Computed values

Within LDA, OsRuSe4 (P2_1/c) (remark: doubtful: it includes the strain energy of another functional's geometry) is found to have an energy relative to the composition-weighted average of RuSe2 and OsSe2 in their Pa-3 forms of -1.231 meV/atom.